With DFT-r2SCAN, we obtain for cubic Mn2Fe2O7 (space group Fd-3m, #227) a stabilisation energy of spiral magnetic order with respect to the lowest-energy collinear order of 0.0 meV per magnetic atom, a magnitude of the spin-spiral wave vector q of 0 ° per nm, a departure from collinearity between the closest mutually rotated neighbouring moments in the spiral of 0.00 ° and a relative reduction in the energy cost of a spin twist due to competing magnetic couplings of 20 %.